Formula & Case & Functional & Remark & Isotropic ¹¹⁵In hyperfine coupling [MHz] & Principal ¹¹⁵In hyperfine value (smallest in size) [MHz] & Principal ¹¹⁵In hyperfine value (middle in size) [MHz] & Principal ¹¹⁵In hyperfine value (largest in size) [MHz] \\
\hline
amorphous InGaZnO4 (cooled at 270 K/ps) & In atom (neighbours O at 2.04, 2.08, 2.09, 2.12 and 2.21 Å; nearest metal Zn at 2.92 Å; 3.35 Å from the defect) at interstitial H (charge 0; as H on metal; nearest metals Zn at 1.7 Å, Ga at 2.4 Å, Zn at 2.5 Å, Ga at 2.8 Å and In at 3.0 Å) & r2SCAN meta-GGA & a learned potential made the glass; the structure isn't a minimum in HSE06; this method's Ga and In couplings were 30 to 70% too small in two measured radicals; the isotropic part lacks core polarization; this form is never the stable one in HSE06 & -49.8 & -47.4 & -50.4 & -51.7 \\